Calculated properties

compound, symmetry, system, theory, remark, result
Ag2ScY3 (1 1 0) surface, No. 123, film thickness 7.5 Å, mBEEF, -, work function 3.17 eV
GeNiO4Zn, No. 63, -, r²SCAN+SOC, not the ground state, theoretical widest gap near the Fermi level 1.758 eV; theoretical gap between filled and empty levels 1.758 eV
GeRh2SiSr2, No. 99, "neutral interstitial Si, 24-atom simulation cell", rev-vdW-DF2, -, density of states within about 0.4 eV of the Fermi level 0.447 states/eV per atom
Ni2VPO7, Cm, "Pd substituting for Ni, 1 in 6", DD-r²SCANH, "doubtful: a missing or small moment may come from starting with too little spin, or none", theoretical widest gap near the Fermi level 2.599 eV; theoretical gap between filled and empty levels 2.599 eV; net spin moment of the cell 10 μB
AlAs2In5P4, No. 6, "neutral P-on-As antisite defect (next to 2 Al and 2 In), 24-atom simulation cell", r2SCAN, -, theoretical widest gap near the Fermi level 1.004 eV; theoretical gap between filled and empty levels 1.004 eV
ZrTaC, C2/m, -, PBEsol, -, volume 15.0 Å³ per atom
ScSe2Y (11-20) surface, No. 160, film thickness 3.8 Å, r²SCAN+SOC, -, work function 3.66 eV
Ga4BAs5, I-4, "neutral Ga-on-B antisite, 40-atom cell, from the pure elements", r2SCAN, doubtful, defect formation energy -0.85 eV
stannite copper zinc germanium sulfide, -, "Ir-on-Cu substitution, substitution level 1/8", PBEsol, "doubtful: the moment doesn't fit the electron count, so bands are partly filled on this k-mesh", net spin moment of the cell 0.667 μB; largest spin moment on one atom 0.265 μB
AlNbRu2, No. 225, "Sn-on-Al substitution, substitution level 1/8", HSE06, -, substitution energy 1.90 eV
NiP2Si, No. 156, "Ga-on-Si substitution, substitution level 1/9", r²SCAN+rVV10, -, density of states within about 0.4 eV of the Fermi level 0.367 states/eV per atom
Co4TaZr, No. 216, "neutral Zr-site vacancy, 24 atoms per supercell, pure elements as reference", MACE-MPA-0 (machine-learned potential), -, defect formation energy 2.61 eV
CdSbSe2I, C2/m, "(110) surface, 7.9 Å film", HISS+SOC, -, ionization potential 6.79 eV
CoCu3, No. 187, -, MACE-MPA-0 (machine-learned potential), -, energy of formation 0.08 eV per atom
hP12-tungsten diboride, No. 194, "vanadium-on-W substitution, substitution level 1/16", HSE06, -, substitution energy -1.45 eV
PdPtSTe3, No. 156, -, r²SCAN+rVV10, "doubtful: the average over energy may be far from the value at the Fermi level itself, and can even change the other way", density of states within about 0.2 eV of the Fermi level 0.462 states/eV per atom
Ca3Cu4Ga4, I-43m, "(100) surface, 11.2 Å film", PBEsol, -, work function 4.25 eV
BaMgZn2Ga2, P-3m1, "(11-20) surface, 8.8 Å film", HSE12s, -, density of states within about 0.2 eV of the Fermi level 0.474 states/eV per atom
AgBaSi (0 0 1) surface, No. 198, film thickness 10.2 Å, r2SCAN, -, surface energy 0.79 J/m²
As2HfNi7 (1 0 0) surface, No. 139, film thickness 3.7 Å, PET-OMAD-S (machine-learned potential), -, surface energy 1.81 J/m²
Ga3Sr2, No. 43, "Sn-on-Ga substitution (10-fold site), substitution level 1/18", r2SCAN, -, density of states within about 0.4 eV of the Fermi level 0.455 states/eV per atom
Ga2GeS, I-42d, -, r2SCAN, -, bulk modulus 67 GPa
MnNi4Sc, No. 216, -, r2SCAN, -, lattice constant a 6.729 Å
Nb3S4, No. 176, "Zr-on-Nb substitution, substitution level 1/12", optB88-vdW, -, density of states within about 0.4 eV of the Fermi level 0.378 states/eV per atom